Crystal & Space group & Case & Method & Mean outward shift of the defect site's first shell of neighbours [Å] & Largest shift of a host atom [Å] \\
\hline
orthorhombic LuAlSi & Cmcm & neutral Si vacancy (V(Si)), 36-site supercell & DFT (r2SCAN) & -0.020 & 0.057 \\
rhombohedral YAuO₂ & R3̄m & neutral Au vacancy (V(Au)), 28-site supercell & DFT (r2SCAN) & 0.022 & 0.125 \\